Calculated properties

Calculations on Mn2VTa (space group No. 51) with DFT (r2SCAN) yield a number of electrons in occupied 5d states per Ta atom of 4.1, an occupied Ta 5d band center relative to the Fermi level of -2.96 eV, a number of electrons in occupied 3d states per V atom of 3.9, an occupied V 3d band center relative to the Fermi level of -2.19 eV, a number of electrons in occupied 3d states per Mn atom of 5.9 and an occupied Mn 3d band center relative to the Fermi level of -2.31 eV.